crystal & theory & remark & reaction energy for separately adsorbed reactants and products [eV] \\
\hline
decomposition of adsorbed CH3C(CH2)CH3 to adsorbed CH3C(CH)CH3 and adsorbed H on the silicon-terminated (10-11) face of hexagonal MoSi2 & r²SCAN+rVV10//rev-vdW-DF2 & not checked against measurements & 0.18 \\